α-Ga2O3 (R-3c), cerium substituting for gallium; r2SCAN; Bader charge of the Ce atom (defect charge +1): 2.38 e
alpha-quartz GeO2 (P3_121), defect pair of hafnium substituting for germanium and a vacant germanium site, charge 0, atom: O with 2 O at 1.41 to 1.50 Å and 1 Hf at 2.74 Å, part of the defect; PBEsol ΔSCF on r²SCAN geometries (remark: such values missed their lab check; less sure, as charge may have moved towards the hole); core-level O 1s binding-energy shift (relative to the perfect crystal): 3.60 eV
cristobalite-like GeSe2 (I-42d), iodine substituting for selenium; r²SCAN+rVV10 with HSE06 band edges (remark: this method missed its lab check); transition level above valence band (+1/-1): 1.40 eV; transition level below conduction band (+1/-1): 0.98 eV
the second transition state in the aqueous cleavage of the Si-C bond of Si(OH)2-CH2 in the ring Si(OH)2CH2(SiH2CH2)2 (a cluster model of SiC or SiCO) by HF2⁻, 3 further explicit waters, etchant at 1 mol/L, associative path; at this point: Si-C breaks and 3 H transfers; ωB97M-V/SMD//B3LYP-D4; Si-C Wiberg bond order (bond to the leaving group): 0.14; intrinsic atomic orbital charge on the central Si: 1.84 e; intrinsic atomic orbital charge on the leaving C: -1.23 e
amorphous SiO2 slab bearing 4.1 OH per square nanometer of surface, band of the bend of OH bonded to Si (mixed with the Si-O stretch of OH bonded to Si; 3 modes per cell) at the reacting site after the step O-H* + O-HfBr3* → (O)2HfBr2* + HBr (earlier: HfBr4 binds at O-H and loses Br as HBr), 1.5 nm² supercell; r²SCAN+rVV10 (remark: not checked against measurements; one small patch, and a learned potential made the glass; the product may have lower forms; less sure, as it couples to atoms that were held); infrared intensity (per cell, field normal to the surface): 83 km/mol
wurtzite AlN, defect pair of hafnium substituting for aluminum and lithium substituting for aluminum, charge +1, spin 1, about Cs symmetry, nucleus: N with 4 Al at 1.87 to 1.90 Å, 2.91 Å from the atom with the most spin, mean of 2 alike; HSE06; net p spin on the atom (in its PAW sphere): 0.035 electrons
amorphous InGaO_x (In/Ga = 1/1), In atom (bonded to 5 O; 3.10 Å from the defect) at an O vacancy holding one H (charge -1; as H on metal; the missing O was bonded to 3 In and 1 Ga; nearest metals Ga at 1.9 Å, In at 2.4 Å, In at 2.6 Å, In at 2.7 Å and In at 3.1 Å); LAK on r²SCAN geometries (remark: such values missed their lab check, which had only other elements; a learned potential made the glass; it may ionize in a larger cell; metals trap two of the electrons, and in HSE06 such forms are almost never as stable as charge +1; includes a lasting rearrangement of the glass); quadrupole coupling C_Q of ¹¹⁵In: 285 MHz
Ir(C2H4)2(acac) adsorbed on Ir(211) precovered with 7.7 CO per nm², 1.82 nm² cell, acac: acetylacetonate; rev-vdW-DF2; shortest bond from adsorbate Ir to surface Ir: 2.63 Å; shortest bond from adsorbate C to surface Ir: 2.25 Å; longest Ir-C bond length within the adsorbate: 2.19 Å; longest C-C bond length within the adsorbate: 1.50 Å; longest Ir-O bond length within the adsorbate: 2.14 Å; longest C-O bond length within the adsorbate: 1.26 Å
CH3CH(CH3)OH* dissociating to CH3CH(CH2)OH* + H* on Rh(111) at 2.5 Me-amd/nm², 1.57 nm² cell, Me-amd: N,N'-dimethylacetamidinate; harmonic transition-state theory on r²SCAN+rVV10//rev-vdW-DF2 (remark: the same calculation in rev-vdW-DF2 missed its lab check on clean surfaces' barriers; the slab's lower magnetic state isn't used; may be too fast, as any rise to the separated fragments isn't counted); log10 of the forward rate constant in s⁻¹ (200 °C): 6.1; log10 of the forward rate constant in s⁻¹ (300 °C): 7.1; log10 of the forward rate constant in s⁻¹ (400 °C): 7.8
amorphous InZnO_x (In/Zn = 2/1), O atom (bonded to 1 In and 3 Zn; 3.47 Å from the defect) at interstitial H (charge -1; as a hydroxyl; nearest metals Zn at 2.5 Å, In at 2.5 Å, Zn at 2.5 Å, In at 2.9 Å and Zn at 3.1 Å); r2SCAN (remark: such values missed their lab check; a learned potential made the glass; it may ionize in a larger cell; metals trap two of the electrons, and in HSE06 such forms are almost never as stable as charge +1); quadrupole coupling C_Q of ¹⁷O: -1.82 MHz; field-gradient asymmetry η: 0.62
scission of the germanium–oxygen bond in Ge(OH)3-OSiH3 (a molecular model for the oxide of SiGe) by HF in water, microsolvated with 1 extra H2O, 1 mol·L⁻¹ etchant, associative (via adduct); PBE0-D3(BJ)/SMD//B3LYP-D4 (remark: this method missed its lab check; a structure keeps a stray imaginary mode); Gibbs energy of the first intermediate relative to the separated reactants (adduct, 25 °C): 12.1 kJ/mol
cubic In2 O3 (Ia-3), cubic bixbyite, relaxed uniaxial tension in the [110] direction; r2SCAN; strain energy (at 1% tensile strain): 0.7 meV/atom; strain energy (at 2.5% tensile strain): 4.2 meV/atom; strain energy (at 5% tensile strain): 16.0 meV/atom; strain energy (at 7.5% tensile strain): 34.4 meV/atom; strain energy (at 10% tensile strain): 58.1 meV/atom; strain energy (at 12.5% tensile strain): 85.9 meV/atom